DFT results

RPBE//r2SCAN+rVV10 predicts that the reaction C6H6N* + H2O → aniline + OH* at a full inhibitor layer of aniline (bound by aniline + OH* → C6H6N* + H2O; 3.8 per nm²) on amorphous-like RuO2 layer on Ru(0001) with 3.8 surface OH per nm² (modelling Ru's native oxide) (A = 1.57 nm² per cell) (remark: r2SCAN+rVV10 missed its lab check on layers' densities and losses; a higher saddle may lie on the way; its electronic state is in doubt; one patch of a glass that a learned potential made) has a barrier height measured from the adsorbed state of 1.27 eV and a transition-state energy referenced to the reactants at infinite separation of 1.16 eV.
rev-vdW-DF2//r2SCAN+rVV10 predicts that the reaction MoOCl3* + H2 → MoHOCl2* + HCl on amorphous Ta2O5 with 4.7 OH per nm², carrying the product of O-H* + MoOCl4 → O-MoOCl3* + HCl (A = 1.27 nm² per cell) (remark: not checked against measurements; a lower path may exist; one patch of a glass that a learned potential made; the precursor's own reaction is doubtful; the slab has a lower form) has a barrier height measured from the adsorbed state of 1.01 eV and a transition-state energy referenced to the reactants at infinite separation of 0.93 eV.